cubic Pd4Ni3SrO12 (Im-3); r2SCAN+U; spectral reflectance R(λ) at 450 nm 41 %; spectral reflectance R(λ) at 550 nm 35 %; spectral reflectance R(λ) at 633 nm 39 %; spectral reflectance R(λ) at 650 nm 39 %
orthorhombic Zn4NiCo (Cmmm); DFT-r2SCAN; mean atomic volume 15 Å3/atom